Calculated properties

Formula & Symmetry & System & Functional & Remark & Result \\
\hline
In$_{2}$Se$_{5}$ & Cc, No. 9 & valence-band holes & r2SCAN+SOC & - & thermopower S with 1e+18 carriers/cm³ at 600 K 679 uV/K; thermopower S with 1e+19 carriers/cm³ at 600 K 481 uV/K; thermopower S with 1e+20 carriers/cm³ at 600 K 285 uV/K; thermopower S with 1e+21 carriers/cm³ at 600 K 107 uV/K \\
iridium(III) bromide & C2/m, No. 12 & valence-band holes & r2SCAN+SOC & - & thermopower S with 1e+18 carriers/cm³ at 600 K 773 uV/K; thermopower S with 1e+19 carriers/cm³ at 600 K 575 uV/K; thermopower S with 1e+20 carriers/cm³ at 600 K 376 uV/K; thermopower S with 1e+21 carriers/cm³ at 600 K 178 uV/K \\
rocksalt scandium arsenide & - & electron transport & r2SCAN+SOC & The undoped crystal's own electrons and holes change the coefficient by 10 μV/K or more up to 10²¹ per cm³ at 300 K, up to 10²¹ at 600 K and up to 10²¹ at 900 K, and the second set's often at heavier doping and lower temperature too. Those values hang on the overlap, and on giving electrons and holes the same relaxation time. r2SCAN can close a real gap. HSE06 gives these bands no gap & thermopower S with 1e+18 carriers/cm³ at 600 K -10 uV/K; thermopower S with 1e+19 carriers/cm³ at 600 K -10 uV/K; thermopower S with 1e+20 carriers/cm³ at 600 K -10 uV/K; thermopower S with 1e+21 carriers/cm³ at 600 K -15 uV/K \\
thallium(I) periodate & I4$_{1}$/a, No. 88 & valence-band holes & HSE06+SOC & - & thermopower S with 1e+18 carriers/cm³ at 600 K 800 uV/K; thermopower S with 1e+19 carriers/cm³ at 600 K 601 uV/K; thermopower S with 1e+20 carriers/cm³ at 600 K 402 uV/K; thermopower S with 1e+21 carriers/cm³ at 600 K 200 uV/K \\
potassium lutetium sulfide & R$\bar{3}$m, No. 166 & electron transport & r2SCAN+SOC & - & thermopower S with 1e+18 carriers/cm³ at 600 K -626 uV/K; thermopower S with 1e+19 carriers/cm³ at 600 K -428 uV/K; thermopower S with 1e+20 carriers/cm³ at 600 K -236 uV/K; thermopower S with 1e+21 carriers/cm³ at 600 K -83 uV/K \\
Sr$_{3}$MoO$_{6}$ & C2/m, No. 12 & valence-band holes & r2SCAN+SOC & - & thermopower S with 1e+18 carriers/cm³ at 600 K 790 uV/K; thermopower S with 1e+19 carriers/cm³ at 600 K 592 uV/K; thermopower S with 1e+20 carriers/cm³ at 600 K 397 uV/K; thermopower S with 1e+21 carriers/cm³ at 600 K 218 uV/K \\
Sn$_{2}$Te$_{5}$ & C2/m, No. 12 & valence-band holes & HSE06+SOC & - & thermopower S with 1e+18 carriers/cm³ at 600 K 307 uV/K; thermopower S with 1e+19 carriers/cm³ at 600 K 200 uV/K; thermopower S with 1e+20 carriers/cm³ at 600 K 78 uV/K \\
Ba$_{2}$InO$_{3}$F & P4/nmm, No. 129 & valence-band holes & HSE06+SOC & - & thermopower S with 1e+18 carriers/cm³ at 600 K 610 uV/K; thermopower S with 1e+19 carriers/cm³ at 600 K 411 uV/K; thermopower S with 1e+20 carriers/cm³ at 600 K 213 uV/K; thermopower S with 1e+21 carriers/cm³ at 600 K 49 uV/K \\
Ca$_{2}$Zr$_{7}$O$_{16}$ & R$\bar{3}$, No. 148 & valence-band holes & r2SCAN+SOC & - & thermopower S with 1e+18 carriers/cm³ at 600 K 724 uV/K; thermopower S with 1e+19 carriers/cm³ at 600 K 526 uV/K; thermopower S with 1e+20 carriers/cm³ at 600 K 327 uV/K; thermopower S with 1e+21 carriers/cm³ at 600 K 133 uV/K \\
Er2NiAs2 & P63/mmc & electrons & r2SCAN+SOC & The undoped crystal's own electrons and holes change the coefficient by 10 μV/K or more up to 10²¹ per cm³ at 300 K, up to 10²¹ at 600 K and up to 10²¹ at 900 K, and the second set's often at heavier doping and lower temperature too. Those values hang on the overlap, and on giving electrons and holes the same relaxation time. r2SCAN can close a real gap. In the DFT code and without spin-orbit coupling, HSE06 gives these bands no gap & thermopower S with 1e+18 carriers/cm³ at 600 K -19 uV/K; thermopower S with 1e+19 carriers/cm³ at 600 K -19 uV/K; thermopower S with 1e+20 carriers/cm³ at 600 K -20 uV/K; thermopower S with 1e+21 carriers/cm³ at 600 K -29 uV/K \\
PtSi$_{3}$P$_{2}$ & P1, No. 1 & valence-band holes & HSE06+SOC & - & thermopower S with 1e+18 carriers/cm³ at 600 K 575 uV/K; thermopower S with 1e+19 carriers/cm³ at 600 K 380 uV/K; thermopower S with 1e+20 carriers/cm³ at 600 K 206 uV/K; thermopower S with 1e+21 carriers/cm³ at 600 K 81 uV/K \\
Pb2OF2 & P42/nmc & electrons & HSE06+SOC & - & thermopower S with 1e+18 carriers/cm³ at 600 K -515 uV/K; thermopower S with 1e+19 carriers/cm³ at 600 K -319 uV/K; thermopower S with 1e+20 carriers/cm³ at 600 K -142 uV/K; thermopower S with 1e+21 carriers/cm³ at 600 K -39 uV/K \\
Sn$_{3}$S$_{4}$ & R$\bar{3}$m, No. 166 & valence-band holes & r2SCAN+SOC & The undoped crystal's own electrons and holes change the coefficient by 10 μV/K or more up to 10²¹ per cm³ at 300 K, up to 10²¹ at 600 K and up to 10²¹ at 900 K, and the second set's often at heavier doping and lower temperature too. Those values hang on the overlap, and on giving electrons and holes the same relaxation time. r2SCAN can close a real gap. HSE06 gives these bands no gap & thermopower S with 1e+18 carriers/cm³ at 600 K 10 uV/K; thermopower S with 1e+19 carriers/cm³ at 600 K 10 uV/K; thermopower S with 1e+20 carriers/cm³ at 600 K 11 uV/K; thermopower S with 1e+21 carriers/cm³ at 600 K 14 uV/K \\
Sr2GeS4 & P21/m & holes & HSE06+SOC & - & thermopower S with 1e+18 carriers/cm³ at 600 K 636 uV/K; thermopower S with 1e+19 carriers/cm³ at 600 K 438 uV/K; thermopower S with 1e+20 carriers/cm³ at 600 K 245 uV/K; thermopower S with 1e+21 carriers/cm³ at 600 K 77 uV/K \\
Al$_{2}$(PO$_{4}$)(OH)$_{3}$ & C2/m, No. 12 & valence-band holes & r2SCAN+SOC & - & thermopower S with 1e+18 carriers/cm³ at 600 K 781 uV/K; thermopower S with 1e+19 carriers/cm³ at 600 K 583 uV/K; thermopower S with 1e+20 carriers/cm³ at 600 K 385 uV/K; thermopower S with 1e+21 carriers/cm³ at 600 K 190 uV/K \\
GeAs$_{4}$Se$_{7}$ & P$\bar{3}$m1, No. 164 & electron transport & HSE06+SOC & - & thermopower S with 1e+18 carriers/cm³ at 600 K -407 uV/K; thermopower S with 1e+19 carriers/cm³ at 600 K -224 uV/K; thermopower S with 1e+20 carriers/cm³ at 600 K -110 uV/K; thermopower S with 1e+21 carriers/cm³ at 600 K -101 uV/K \\